Computed values

RPBE gives Si at the Σ5 symmetric tilt grain boundary on the (210) plane with [001] tilt axis in fcc Ir (one solute atom per 0.83 nm²) (remark: the same calculation in r2SCAN missed its lab check) an E_seg at the most favorable segregation site, relative to a substitutional site in bulk Ir (negative if bound) of -1.21 eV.
PBEsol predicts that F at the Ir/TiN coincidence phase boundary with (111) planes facing each other and Ti-terminated TiN (one solute atom per 1.02 nm², matched at 16:13 surface cells, rotated by 13.9°, TiN strained by 0.8% and 0.8%) (remark: not checked against measurements; an idealized interface, with no sites tried inside the TiN) has an E_seg at the most favorable segregation site, relative to a substitutional site in bulk Ir (negative if bound) of -2.95 eV.